DFT results

We ran PBEsol on a CrCS(100) slab in Pmn21, no. 31 (5.8 Å film) (remark: doubtful) and found that its density of states within about 0.2 eV of the Fermi energy is 0.713 states/eV per atom.
When a C14 Mn2Sc(10-10) slab in P63/mmc, no. 194 (8.4 Å film) is calculated with r2SCAN (remark: doubtful: it includes the strain energy of another functional's geometry), the surface energy is 2.05 J m-2.
We ran PBE on Sn substituting for Sb in Na3SbSeS3 in R3m (1 in 4) and found that its ΔE_sub is 0.34 eV.
When W2SSe3 in Pmc21 is calculated with PET-OMat-S+D3(BJ) (machine-learned potential), the volume is 19.4 Å^3/atom.
When a Na3As-type Rb3Sb(0001) slab (22.3 Å film) is calculated with HSE06@PBE, the calculated lowest direct bandgap is 0.892 eV. Experimentally, bulk Rb3Sb (β, Fm-3m) has a band gap of 1.0 eV.
When Hf3S5Se in R3 is calculated with PBE+D3(BJ) (remark: without LO-TO splitting), the highest phonon wavenumber at q = 0 (without LO–TO splitting) is 324 1/cm.
We ran LDA on B substituting for Si in SiO2 in I-4 (1 in 12) and found that its total spin magnetic moment of the cell is 1 μ_B and its maximum local spin moment is 0.244 μ_B.
We ran PBE on Sn2Mg3SiN6 in P31m, no. 157 (remark: doubtful) and found that its GH is 64.86 GPa, its E_Hill is 166.2 GPa, its Poisson's ratio from the Hill-averaged bulk and shear moduli is 0.281, its longitudinal sound velocity vl (polycrystalline) is 6.918 km s⁻¹, its polycrystalline shear wave velocity is 3.819 km s⁻¹ and its θD from the mean sound velocity is 536.8 K.
We ran LDA on a (001) film of InP (about 14 Å thick, with Ga for the outermost In) (remark: doubtful) and found that its density of states within about 0.2 eV of the Fermi energy is 0.570 states/eV per atom.
When a neutral Ir-on-I antisite in La2Ir2I in P63/mmc (30-atom cell, from the pure elements) is calculated with optB88-vdW (remark: doubtful: it includes the strain energy of another functional's geometry), the E_form is 3.62 eV.
We ran MACE-MPA-0 (machine-learned potential) on AlScO3 in C2/m and found that its GH is 80.97 GPa, its E_Hill is 207.9 GPa and its highest phonon frequency at q = 0 for the cell used in the calculation is 742.2 1/cm. As measured, AlScO3 (perovskite, Pnma) has a shear modulus of 140 GPa (isotropic aggregate).
We ran PBE on Vac_{Te} (q = 0) in a sheet of WSeTe (36-atom cell) (remark: doubtful) and found that its conduction band minimum below the vacuum level is 4.15 eV.